DFT results

| formula | space group | case | theory | remark | substitution energy [eV] |
|---|---|---|---|---|---|
| monoclinic AuPd2AgO4 | P2/m, monoclinic | S_O center (3-fold site), 1 in 12 | vdW-DF-C09 | doubtful: it includes the strain energy of another functional's geometry | 0.7 |
| rhombohedral InIr3B | R-3m, rhombohedral | Hg_In center, 1 in 7 | PBEsol | - | 1.3 |
| tetragonal VTa2Si2 | P4/mbm, tetragonal | Hf_V center, 1 in 6 | MACE-MPA-0 (machine-learned potential) | - | -0.1 |
| RbScTe2 | R-3m | Sb substituting for Te, 1 in 14 | optPBE-vdW | doubtful: the k-mesh, or the interpolation on it, may be too coarse | 1.8 |
| C15 V2Ta | Fd-3m, cubic | Pb_Ta center, 1 in 8 | r2SCAN | doubtful | 1.4 |
| cubic AlCr6P | Pm-3, cubic | Fe_Cr center, 1 in 24 | LDA | doubtful: it includes the strain energy of another functional's geometry | 0.4 |
| trigonal Pt3Sn2S2Se8 | P3m1, trigonal | Br_S center (next to 3 Pt), 1 in 6 | r2SCAN+D3(BJ) | - | 0.6 |
| trigonal Al6P5Sb | P3m1, trigonal | S_P center (site 5 of 5), 1 in 15 | HSE06 | - | 0.7 |
| orthorhombic silver aluminate | Pna2_1, orthorhombic | Ta_Ag center, 1 in 8 | PBEsol | - | 0.1 |
| 15R-silicon carbide | - | S_C center (site 2 of 5), 1 in 35 | optB88-vdW | doubtful: it includes the strain energy of another functional's geometry | 3.6 |
| monoclinic RuAsP | P2/m, monoclinic | Sb_As center, 1 in 8 | HSE06 | doubtful: it includes the strain energy of another functional's geometry | 1.0 |
| tetragonal ditantalum silicide | I4/mcm, tetragonal | W_Si center, 1 in 8 | PET-OMAD-S (machine-learned potential) | - | 3.1 |
| triclinic Nb3Se5 | P1, triclinic | Cl_Se center (site 4 of 10), 1 in 30 | BLYP | doubtful: it includes the strain energy of another functional's geometry | 0.4 |
| orthorhombic InCuSrS3 | Cmcm, orthorhombic | I_S center (5-fold site), 1 in 18 | PET-MAD-S 1.6+D3(BJ) (machine-learned potential) | - | 0.8 |
| In2S3 | R-3c | Nb substituting for In, 1 in 12 | N12 | doubtful | -0.4 |
| NaScP2S6 | Fdd2 | Mg substituting for Sc, 1 in 4 | MACE-MPA-0 (machine-learned potential) | - | 2.2 |
| orthorhombic B4P2AsSb | Pmm2, orthorhombic | Ge_B center (next to 2 P and 2 Sb), 1 in 16 | PBEsol+D3(BJ) | doubtful: it includes the strain energy of another functional's geometry | 2.2 |
| YAl3C3 | P63/mmc | Pb substituting for Al (3-fold site), 1 in 18 | LDA | doubtful: it includes the strain energy of another functional's geometry | 4.5 |
| ZrSn4S4Se6 | P3m1 | Sb substituting for Se (site 4 of 6), 1 in 18 | rVV10 | - | 1.4 |
| tetragonal SnZnTi2 | P4/mmm, tetragonal | Pb_Sn center, 1 in 8 | r2SCAN+SOC | - | 0.7 |
| tetragonal InPdCa2 | P4/mmm, tetragonal | Pb_In center, 1 in 8 | PBEsol | - | -0.2 |
| monoclinic Zn5CdSe3Te3 | Cm, monoclinic | Li_Zn center (site 3 of 5), 1 in 15 | AM05 | doubtful: it includes the strain energy of another functional's geometry | -0.2 |
| orthorhombic ordered HgS0.25Se0.75 | Pmm2, orthorhombic | As_Se center (site 1 of 2), 1 in 12 | LDA | - | 1.0 |
| orthorhombic Ni2Y5Te | Fmmm, orthorhombic | Se_Te center, 1 in 4 | HSE06 | - | -0.3 |
| MnV2O4 | I41/amd | Pb substituting for V, 1 in 8 | HSE06 | not the ground state; doubtful: it includes the strain energy of another functional's geometry | 5.9 |
| orthorhombic CuAu3Ba2As4 | C222, orthorhombic | Sb_As center (site 3 of 3), 1 in 12 | r2SCAN-L | doubtful: it includes the strain energy of another functional's geometry | -0.1 |
| Sc3InS6 | R3 | As substituting for S (site 2 of 2), 1 in 24 | MACE-MPA-0 (machine-learned potential) | - | 2.1 |
| CsLi2BiBr6 | R-3 | Ge substituting for Bi, 1 in 4 | BEEF-vdW | doubtful: it includes the strain energy of another functional's geometry | 1.5 |
| cubic Al2CuCo | Fm-3m, cubic | Ni_Cu center, 1 in 8 | HSE06 | - | -1.2 |
| monoclinic InScY2N4 | C2/m, monoclinic | Mg_In center, 1 in 4 | r2SCAN+SOC | - | -0.6 |
| orthorhombic CuPt3Y2Ge4 | C222, orthorhombic | Ir_Pt center (4-fold site), 1 in 9 | r2SCAN+rVV10 | - | 0.6 |
| YSc4Pd5 | P4/mmm | Pt substituting for Pd (site 2 of 3), 1 in 20 | PET-OMat-S (machine-learned potential) | - | -0.7 |